Computed values

| Crystal | Case | Method | Remark | Result |
|---|---|---|---|---|
| silicon dangling bond with two O back-bonds and one Si back-bond near the SiO2/Si(110) interface | 1.4 Å into the amorphous SiO2 from interface 1, total charge 0, reaction: Si-H + HF → Si-F + H2 | r2SCAN | one path at one site in one model; not checked against measurements | forward reaction barrier 1.45 eV |
| a Si dangling bond (backed by two C and one N) near the interface of nitrided SiO2 on 4H-SiC(11-20) | 0.6 Å into the 4H-SiC from interface 1, total charge 0, reaction: Si-F + H2O → Si-OH + HF | r2SCAN | one path at one site in one model; an end point may not be fully relaxed; the reactants have a lower arrangement; not checked against measurements | forward reaction barrier 1.15 eV; reaction energy ΔEr (EFS − EIS) 0.74 eV |
| model 2 of the a-SiO2/a-InGaZnO4 interface with a nearby oxygen vacancy | 2.3 Å into the amorphous InGaZnO4 from interface 1, total charge +2, reaction: H in the O vacancy + H on a nearby anion → the vacancy + H2 | HISS | one path at one site in one model; an end point may not be fully relaxed; may include a change elsewhere in the stack; the path dips below its start; the reactants have a lower arrangement; no saddle lies above both ends; not checked against measurements | forward reaction barrier 1.40 eV |
| dangling bond of O3≡Si• type near the SiO2/Si0.75Ge0.25(001) interface (Si0.75Ge0.25 strained to Si) | 3.6 Å into the amorphous SiO2 from interface 2, total charge 0, reaction: Si-H + H′2 → Si-H′ + HH′ | r2SCAN | one path at one site in one model; the same calculation in HSE06 missed its lab check | forward reaction barrier 2.34 eV; backward barrier 2.63 eV; reaction energy ΔEr (EFS − EIS) -0.29 eV |
| interface between Si4O5N2 and Si(001) | Si dangling bond (backed by three Si, a model of the Pb1 centre) near the interface, 1.0 Å into the Si from interface 2, total charge -1, reaction: Si-H + H in a bond of the channel → bare Si + H2 | HISS | one path at one site in one model; the bonds that change differ from those named; the same calculation in HSE06 missed its lab check | forward reaction barrier 1.68 eV; backward barrier 0.64 eV; reaction energy ΔEr (EFS − EIS) 1.04 eV |
| a regular Hf-O bond near the interface of HfO2/nitrided SiO2 on Si(001) | 1.1 Å into the amorphous SiO2 from interface 2, the first interface of SiO2 with HfO2, total charge 0, reaction: Hf-O + H2O → Hf-OH + H-O | RPBE | one path at one site in one model; no saddle lies above both ends; not checked against measurements | forward reaction barrier 2.39 eV |